DFT results

LuAlTa2O8 (lutetium aluminum tantalum oxide) in P2, monoclinic / mBJ / calculated minimum vertical band gap 5.237 eV
CdZrCSe in P3m1, trigonal, -2% uniaxial strain along [0001] / HSE06 hybrid DFT / calculated minimum vertical band gap 1.829 eV